DFT results

ZnCdMg$_{30}$O$_{32}$ (P4/mmm, no. 123) by DFT-r2SCAN -> Bader volume averaged over Mg sites 4.5 Å^3, Bader volume averaged over Cd sites 12.3 Å^3, Bader volume averaged over Zn sites 8.5 Å^3, Bader volume averaged over O sites 14.0 Å^3
CuLi$_2$NaS$_2$ (Ibam, no. 72) by DFT-r2SCAN -> mean Bader charge on sodium atoms 0.83 e, mean Bader charge on lithium atoms 0.89 e, mean Bader charge on copper atoms 0.30 e, mean Bader charge on sulfur atoms -1.45 e